DFT results

r²SCAN predicts that Ta$_{2}$ZrC$_{2}$ [Immm, No. 71] has a density of 11.36 g/cm³, an energy above competing phases of 50 meV/atom, a cohesive energy of 8.14 eV/atom and a states at Fermi level of 0.29 per eV per atom.
r²SCAN+rVV10 predicts that MgNi7C32O32 [R3] has a density of 1.94 g/cm³, an energy above competing phases of 493 meV/atom, a cohesive energy of 5.80 eV/atom and a states at Fermi level of 0.16 per eV per atom.
r²SCAN+rVV10 gives AuCuNa [Imma, No. 74] a density of 9.17 g/cm³, a cohesive energy of 3.19 eV/atom and a states at Fermi level of 0.244 per eV per atom.
In experiments on PtSi (orthorhombic, Pnma), the density is 12.4 g/cm³ (298 K). r²SCAN predicts that platinum silicide [P4/nmm, No. 129] has a density of 12.76 g/cm³, an energy above competing phases of 71 meV/atom, a cohesive energy of 5.79 eV/atom and a states at Fermi level of 0.12 per eV per atom.
r²SCAN+U predicts that Fe4Ti2O9 [C2/c] has a density of 4.89 g/cm³ and an energy above competing phases of 11 meV/atom.
r²SCAN predicts that C14 Laves phase Re$_{2}$Dy has a density of 16.03 g/cm³ and a states at Fermi level of 0.69 per eV per atom.
r²SCAN predicts that GaAu$_{2}$BO$_{4}$ [I$\bar{4}$, No. 82] has a density of 9.73 g/cm³, an energy above competing phases of 370 meV/atom and a cohesive energy of 4.53 eV/atom.
r²SCAN gives Sn$_{2}$AgSb$_{3}$ [Cc, No. 9] a density of 5.76 g/cm³, an energy above competing phases of 45 meV/atom, a cohesive energy of 2.81 eV/atom and a states at Fermi level of 0.05 per eV per atom.